- Sr3Al2SnGe [Imm2], (100) surface, 8.7 Å film: v2-sregTM (remark: doubtful) electronic density of states near the Fermi level (within about 0.2 eV) 0.407 states/eV per atom
- MgSc3Fe2 [P4/mmm]: HSE12s electronic density of states near the Fermi level (within about 0.2 eV) 0.631 states/eV per atom
- Cd2 Mg1 Te4 Zn1 [#6], antimony incorporated on the zinc sublattice (SbZn), site fraction 1/4: LDA (remark: doubtful: it includes the strain energy of another functional's geometry) substitutional energy 1.98 eV
- CrSeBr [P3m1], sheet, 1 layer: rVV10 average nearest-neighbor distance ⟨dNN⟩ 2.554 Å, thickness d from the bottommost to the topmost atom 2.982 Å, length of lattice vector a 3.644 Å
- Pd1 Sn3 Sr2 [#69]: vdW-DF-cx electronic density of states near the Fermi level (within about 0.4 eV) 0.451 states/eV per atom
- cubic Laves phase TiCo2, copper incorporated on the cobalt sublattice (CuCo), site fraction 1/16: AM05 (remark: doubtful: it includes the strain energy of another functional's geometry) substitutional energy 0.67 eV
- Cl6 Li2 Rb1 Y1 [#148], neutral vacant yttrium site (VY), pure-element reservoirs, 40-atom supercell: r²SCAN E_form 14.07 eV
- Hf5 Se6 Te4 [#8], atomically thin sheet, 1 layer thick: r2SCAN+D3(BJ) cleavage energy 0.31 J/m2
- P1 Pt3 Se4 Y8 [#166], neutral vacant selenium site (VSe) (site 2 of 2), pure-element reservoirs, 32-atom supercell: HSE (remark: doubtful: it includes the strain energy of another functional's geometry) E_form 4.47 eV
- C8 Si7 Ti1 [#8], neutral vacant carbon site (VC) (site 4 of 8), pure-element reservoirs, 32-atom supercell: HSE (remark: doubtful: it includes the strain energy of another functional's geometry) E_form 4.49 eV
- Cu2 La2 O5 [#55], germanium incorporated on the copper sublattice (GeCu), site fraction 1/8: r²SCAN electronic density of states near the Fermi level (within about 0.4 eV) 0.185 states/eV per atom
- Al1 Co1 Ge1 [#129], lead incorporated on the germanium sublattice (PbGe), site fraction 1/8: SevenNet-0 (machine-learned potential) substitutional energy 1.24 eV
- Ag1 Al2 Au1 Cu2 Mn2 [#115]: AM05 highest spin moment of any atom 3.643 Bohr magnetons
- HfFeIr2Co2Ga2 [P-4m2]: GGA-PBEsol net spin moment 0.49 μB/atom
- Ca1 Si2 Zn2 [#139], (100) surface plane, d_slab = 8.3 Å: vdW-DF3-opt2 (remark: doubtful: it includes the strain energy of another functional's geometry) surface energy σ 0.99 J/m2
- Mg1 Sb2 Sn2 [#36], (010) surface plane, d_slab = 8.6 Å: HSE03 theoretical band gap Eg 0.26 eV